compound  symmetry  functional  me* [m0]
CaCd3O4  Cmmm  HSE06 with spin-orbit coupling where it matters, over all directions  0.22
magnesium cadmium oxide (Mg₂CdO₃)  P3̄m1  HSE06 with spin-orbit coupling where it matters, over all directions  0.33
zinc metavanadate  C2/m  HSE06 with spin-orbit coupling where it matters, over all directions  2.90
Ta₃O₆N  Cm  r2SCAN+rVV10, without spin-orbit coupling, over all directions  0.87
zinc beryllium selenide (ZnBe₂Se₃)  Fdd2  r2SCAN+rVV10  0.38
perovskite strontium hafnium sulfide  Pnma  r2SCAN, without spin-orbit coupling, over all directions  0.46
CaAl2Si2-type BaMg₂As₂  P3̄m1  r2SCAN, without spin-orbit coupling, over all directions  0.41
SrCaTbBiO6  P21  r2SCAN+rVV10  0.68
sodium silver antimonide (Na₂AgSb)  Cmcm  r2SCAN+rVV10  0.40
cadmium zinc tin telluride (Cd₃Zn₈SnTe₁₂)  P1  r2SCAN, over all directions  0.15
perovskite calcium metastannate  -  HSE06 with spin-orbit coupling where it matters, over all directions  0.40
LiNbO3-type zinc metatitanate  -  HSE06 with spin-orbit coupling where it matters, over all directions  2.51